With r2SCAN, we obtain for Sc3Zn4Al2 (C2/m) a shortest distance between two atoms of 2.498 Å.